| Compound | Space group | System | Method | Result |
|---|---|---|---|---|
| spinel Mg2VO4 | - | sheared by +1.2% between the [001] and [110] axes | DFT (LDA) | theoretical band gap 0.0 eV |
| triclinic CdZnNbVO7 | P1 | -2% (001) biaxial strain | r2SCAN+rVV10 | hole mass (harmonic mean over directions) 2.541 m_e |